Calculated properties

We ran r2SCAN meta-GGA on Ag3BiS3 [R-3] and found that its Vzz at the Ag nucleus is -1.79 ×10²¹ V/m², its electric field gradient asymmetry η at the silver nucleus is 0.86, its Vzz at the Bi nucleus is -3.30 ×10²¹ V/m², its electric field gradient asymmetry η at the bismuth nucleus is 0.00, its Bi quadrupolar coupling constant CQ (absolute value) is 33.6 MHz and its highest Bi NQR frequency is 5.61 MHz.
When SSe2Y2 [C2/m] is calculated with r2SCAN+rVV10, the Vzz at the S nucleus is -0.55 ×10²¹ V/m², the electric field gradient asymmetry η at the sulfur nucleus is 0.99, the S quadrupolar coupling constant CQ (absolute value) is 0.921 MHz and the highest S NQR frequency is 0.531 MHz.
When CoH6LiRb2 [P-3m1] is calculated with r2SCAN meta-GGA, the Vzz at the H nucleus is 0.95 ×10²¹ V/m², the electric field gradient asymmetry η at the hydrogen nucleus is 0.19, the H quadrupolar coupling constant CQ (absolute value) is 0.066 MHz and the highest H NQR frequency is 0.053 MHz.
When CaBiInCl6 [P-31c] is calculated with r2SCAN+rVV10, the Vzz at the Cl nucleus is 8.36 ×10²¹ V/m², the electric field gradient asymmetry η at the chlorine nucleus is 0.58, the Cl quadrupolar coupling constant CQ (absolute value) is 16.5 MHz and the highest Cl NQR frequency is 8.70 MHz.